First-principles data

hexagonal Cu3S2Se (P-6m2), uniaxial strain ε = -1.2% along [0001] by rev-vdW-DF2 -> D(E) averaged from about 0.4 eV below to about 0.4 eV above EF 0.314 states/eV per atom